Crystal, Space group, System, Functional, Remark, Result
monoclinic HfO2, P21/c, "Ru on Hf's site, net spin 3 μB at charge +1 and 2 μB at charge 0", r2SCAN + one-dimensional multiphonon theory with HSE06 coupling, "the host also self-traps holes; depends on where the coupling is taken; such values missed their lab check badly, and real capture can be far faster", "direct non-radiative multiphonon capture cross-section for holes at 300 K, defect initially in charge state 0 6.2e-18 cm²"
an isolated pair of neutral B and Ca atoms, -, "lowest electronic state found, relative to the separate atoms", scalar-relativistic PBE0, not checked against measurements, potential energy of interaction with the atoms 0.8 Å apart 68.46 eV; potential energy of interaction with the atoms 0.9 Å apart 41.73 eV; potential energy of interaction with the atoms 1 Å apart 25.92 eV; potential energy of interaction with the atoms 1.1 Å apart 16.65 eV; potential energy of interaction with the atoms 1.2 Å apart 11.17 eV; potential energy of interaction with the atoms 1.3 Å apart 7.773 eV
"silanol-terminated SiO₂ (α-cristobalite, (101) face) with 4.9 single ≡Si–OH sites per nm²", -, "C atom (bonded to 3 H and Al; C-Al 1.96 Å) of intact adsorbed AlMe3, surface coverage 0.61 nm⁻²", r2SCAN ΔSCF on r2SCAN+rVV10 geometries, "its lab check passed, but had no case like this", C 1s XPS peak position on a binding-energy scale zeroed at the adsorbate-free surface's vacuum level and calibrated with one measured line 288.40 eV
gaseous SnMe3(NHiPr), -, -, PBE0-D3(BJ), -, electric dipole moment 0.94 D; orbital energy of the HOMO -6.11 eV; calculated H-L gap 5.72 eV; zero point energy 571.7 kJ mol⁻¹; S°(298 K) 500 J/(mol K); wavenumber of the strongest IR-active mode in the harmonic approximation 775 cm-1
amorphous In-Ga-Zn-O (In:Ga:Zn = 4:1:1), -, "Zn atom (bonded to 5 O; to 4 O without the defect; 2.46 Å from the defect) at interstitial H (charge -1; as a hydroxyl; nearest metals Zn at 2.5 Å, In at 2.8 Å, In at 2.8 Å, Ga at 3.0 Å and Ga at 3.1 Å)", r2SCAN, "not checked against measurements; a learned potential made the glass; it may ionize in a larger cell; metals trap two of the electrons, and in HSE06 such forms are almost never as stable as charge +1; without the cell's charged background, about 0.2 eV higher per unit of positive charge; with the core hole its sign may differ", initial-state Zn 1s core-level binding energy shift relative to the Zn average in the defect-free film -0.22 eV; initial-state Zn 1s core-level binding energy shift relative to the same atom in the defect-free structure 0.06 eV
gaseous BMe(NMe2)2, -, name: bis(dimethylamino)(methyl)borane, ωB97X-D3(BJ), -, B Hirshfeld charge 0.18 e; Hirshfeld partial charge on the methyl (Me) ligand -0.09 e; Hirshfeld fragment charge of each dimethylamide ligand -0.05 e
amorphous In-Ga-Zn-O (In:Ga:Zn = 1:3:2), -, "O atom (bonded to 2 Ga and 1 Zn at 1.84 to 1.95 Å), no defects, quench #1", r2SCAN with semicore states, such values missed their lab check; a learned potential made the glass, NQCC C_Q for ¹⁷O -2.71 MHz
TiN(100) (clean surface), -, "reaction Ru(dmbd)(CO)3 → Ru(CO)3* + dmbd* (Ru(dmbd)(CO)3 = tricarbonyl(2,3-dimethylbutadiene)ruthenium) at a full inhibitor layer of ethanol (bound by EtOH → C2H5O* + ½ H2; 6.7 per nm²), at a gas pressure of 10 Pa, in a 1.78 nm² simulation cell", transition-state theory on rev-vdW-DF2//r2SCAN+rVV10, "not checked against measurements; from a constrained structure, not a true saddle; the final products' energy is unknown; with estimated vibrations", "log10 of the net rate per site in s⁻¹ at 150 °C, ignoring competing reactions -55.8; log10 of the net rate per site in s⁻¹ at 250 °C, ignoring competing reactions -45.8; log10 of the net rate per site in s⁻¹ at 350 °C, ignoring competing reactions -39.0"
amorphous In₂O₃, -, "O atom (bonded to 4 In; 3.80 Å from the defect) (the higher in coupling of 2 such) at interstitial H (charge -1; as a hydroxyl; nearest metals In at 2.9 Å, In at 2.9 Å, In at 2.9 Å, In at 3.0 Å and In at 3.0 Å)", HSE06 on r2SCAN geometries, "such values missed their lab check; a learned potential made the glass; it may ionize in a larger cell; metals trap two of the electrons, and in HSE06 such forms are almost never as stable as charge +1; includes a lasting rearrangement of the glass", NQCC C_Q for ¹⁷O 1.27 MHz
substitutional Sc on one Si site 0.6 Å below the Si-terminated C54-TiSi₂(111) surface, -, cell edges a₀ < b₀ < c₀, RPBE on rescaled rev-vdW-DF2 geometries, "the same calculation in rev-vdW-DF2 missed its lab check on pure metals; the clean surface is partly reconstructed; metastable, as a structure with a displaced host atom lies over 1 eV lower", substitutional energy of Sc at the Si site (μ_Sc and μ_Si from the pure solids) 0.66 eV; E_segr from a like site at 4.4 Å depth to this site (negative if exothermic) -0.35 eV
surface step MoCl₄* + H* ⟶ MoCl₃* + HCl* on tetragonal MoSi₂(112) terminated by Si, -, -, r2SCAN+rVV10//rev-vdW-DF2, "the same calculation in rev-vdW-DF2 missed its lab check; the barrier may be too low, as DFT didn't follow the whole path", ΔE‡ from the separately adsorbed reactants 1.63 eV
a-Al₃O₃N, -, "reaction Al-O + H2O → Al-OH + H-O of one molecule with one Al-O bond, one site chosen for a low TS energy: bond length 1.85 Å, Al under attack bound to 4 O and 1 N, departing O bound to 3 Al at 132° and 139° from the bond", rev-vdW-DF2 on r2SCAN+rVV10 geometries, "barely checked against measurements; a learned potential made the glass; other bonds change too; probably about 0.2 eV too low, to judge by coupled cluster on molecules; the search is unsure in glasses with a metal; includes the molecule's move from another atom, where it may react more easily; a higher saddle may lie on the way", activation barrier ΔE‡ referenced to the molecule's most stable precursor state at the bond 0.19 eV
reaction Ru(acac)2(CO)2* → Ru(acac)2(CO)* + CO* on Ru(0001) precovered with 1.9 acac per nm², -, "1.59 nm² cell, acac: acetylacetonate", harmonic transition-state theory on r2SCAN+rVV10//rev-vdW-DF2, "the same calculation in rev-vdW-DF2 missed its lab check on clean surfaces' barriers; the saddle has no imaginary mode on a rigid slab; any barrier to entering the layer is left out; may be too fast, as any rise to the separated fragments isn't counted", "log10 of the probability of reaction per impinging gas molecule at 300 °C, provided the layer does not block it 0.0"
amorphous TiO₂ surface with an OH density of 4.1 nm⁻², -, "reaction Si(nPr)(OMe)3 → Si(nPr)(OMe)2* + OMe* (Si(nPr)(OMe)3 = trimethoxy(propyl)silane), at a gas pressure of 10 Pa, in a 1.46 nm² simulation cell", transition-state theory on optB88-vdW//r2SCAN+rVV10, r2SCAN+rVV10 missed its lab check on sticking probabilities; one patch of a glass that a learned potential made, "lg(k/s⁻¹) for the reaction starting from the adsorbed state, 250 °C 7.2"
short-circuited Al(111)/wurtzite Al₀.₆₇Sc₀.₃₃N(0001)/Al(111) capacitor, -, "8 cation planes thick, ordered alloy with zigzag chains of the rarer cation, fcc Al strained to fit the film, abrupt single-domain model, with 1 N removed and 1 O added for each outermost cation at its top interface, polarized away from the top interface", PBEsol on r2SCAN+rVV10 geometries, the same calculation in HSE06 missed its lab check, Φ_n (P pointing away from the interface) 0.40 eV; electron barrier Φ_e at the interface with positive bound polarization charge 0.86 eV; hole injection barrier at the electrode from which the polarization points away 2.51 eV; hole Schottky barrier height with polarization pointing toward the interface 2.06 eV
amorphous InGaZnO4, -, "Ga atom (bonded to 6 O; 3.99 Å from the defect) at an O vacancy (charge 0; the missing O was bonded to 1 In, 1 Ga and 1 Zn; nearest metals In at 1.4 Å, Ga at 1.6 Å, Zn at 2.3 Å, Zn at 2.8 Å and Zn at 3.0 Å)", r2SCAN, such values missed their lab check; a learned potential made the glass, ⁷¹Ga quadrupolar coupling constant C_Q 10.9 MHz; asymmetry parameter of the nuclear quadrupole interaction 0.31